With DD-PBE0 on HSE06 geometries, we obtain for a P atom occupying a Ge lattice site neighboring a Si vacancy defect in zinc-blende Si0.5Ge0.5 in F-43m (an ordered alloy, charge -1, spin 1, about C3v symmetry, nucleus: Si with 4 Ge at 2.40 to 2.43 Å, 2.43 Å from the atom with the most spin, mean of 6 alike) (remark: the ground state is unsure; the isotropic part lacks core polarization) a ²⁹Si isotropic hf coupling (Axx + Ayy + Azz)/3 of -15.2 MHz and an anisotropic ²⁹Si hyperfine constant b (A∥ = a + 2b) of -3.11 MHz.
With HSE06 (relaxed in HSE06), we obtain for interstitial H in a-InGaZnO4 cooled at a rate of 3 K ps⁻¹ (site-averaged) (remark: a learned potential made the glass; not checked against measurements; some of its traps are shallow in r2SCAN, and may ionise in a larger cell) an E(OH beside 2 trapped e⁻) − E(hydride) at charge -1 of -0.30 eV.
With r2SCAN-D4//ωB97X-D3(BJ), we obtain for gaseous Rh(acac)(chd) (name: (acetylacetonato)(1,3-cyclohexadiene)rhodium) (remark: not checked against measurements) a vertical IE of 7.09 eV, an adiabatic ionization potential of 6.88 eV, an adiabatic electron affinity Eea of 0.19 eV and a VDE (anion) of 0.83 eV.
Calculations on the gas-phase reaction ZnH(NEt2) → Zn + HNEt2 with PBE0-D3(BJ) yield a transition-state imaginary wavenumber (magnitude) of 1106 1/cm, an interatomic distance between zinc and hydrogen in the transition state, for the bond that breaks of 1.635 Å, an interatomic distance between zinc and nitrogen in the transition state, for the bond that breaks of 2.051 Å and a N-H distance of the forming bond at the TS of 1.800 Å.